Simulation summary

According to r2SCAN, Al replacing Ni at the Σ9 (221) symmetric tilt boundary about [1-10] in CsCl-type NiAl (lowest-energy site, one antisite per 0.74 nm²) has a nearest-neighbour Al-Ni distance of the antisite atom of 2.32 angstrom, a minimum Al-Al interatomic distance measured from the antisite atom of 2.56 angstrom and a Voronoi cell volume of the Al antisite atom of 12.1 Å³.